First-principles data

Within r2SCAN+rVV10, the reaction In-O + NH3 → In-NH2 + H-O of one molecule with one In-O bond in amorphous-phase In<sub>2</sub>O<sub>3</sub> (at one 2.15 Å bond picked for a low product, with the attacked In bonded to 6 O, and the leaving O to 4 In at angles of 95°, 103° and 124° to the bond, at the transition state) (remark: a learned potential made the glass; other bonds change too; leaves out any barrier to the bond's final parting) is found to have a partial-Hessian imaginary frequency (remaining host atoms fixed) of 330 cm-1, a distance between the attacked In and the leaving O of 2.81 angstrom, an In–N distance (attacked atom to the molecule's N) of 2.22 angstrom, a distance between the N of the molecule and the transferred H of 1.15 angstrom and a distance between the leaving O and the transferred H of 1.28 angstrom.

Within LAK on r2SCAN geometries, an O atom (bonded to 4 In; 2.37 Å from the defect) at an O vacancy holding one H (charge +1; as H on metal; the missing O was bonded to 4 In and 1 Zn; nearest metals Zn at 2.1 Å, In at 2.3 Å, In at 2.3 Å, In at 2.5 Å and In at 2.7 Å) in indium zinc oxide (amorphous, 2 In per 1 Zn) (remark: such values missed their lab check; a learned potential made the glass) is found to have a ¹⁷O quadrupole coupling constant (C_Q) of 3.08 MHz.

Within r2SCAN, a Ga atom (bonded to 4 O; 3.70 Å from the defect) at an O vacancy holding one H (charge +1; as H on metal; the missing O was bonded to 1 In and 2 Ga; nearest metals Ga at 1.6 Å, In at 2.1 Å, Ga at 2.1 Å, In at 3.5 Å and Ga at 3.7 Å) in indium gallium oxide (amorphous, 1 In per 1 Ga) (remark: such values missed their lab check; a learned potential made the glass) is found to have a nuclear quadrupole coupling constant C_Q of ⁷¹Ga of 32.0 MHz and a quadrupole asymmetry parameter η of 0.20.

Within optB88-vdW//rev-vdW-DF2, the elementary step CH<sub>3</sub>NCCH<sub>2</sub>* → CH<sub>2</sub>CNCH<sub>2</sub>* + H* on the Al/Cu-terminated η2-CuAl(001) surface, with cell axes ordered b < c < a (remark: the same calculation in rev-vdW-DF2 missed its lab check; the barrier may be too low, as DFT didn't follow the whole path) is found to have an activation energy (E<sub>a</sub>) relative to the adsorbed reactant state of 1.55 eV and a transition-state energy referenced to the vapour-phase reactant of -1.36 eV.